compound  symmetry  theory  volume [Å³ per atom]
AuSb2As2  C2/m  r2SCAN+rVV10  23.6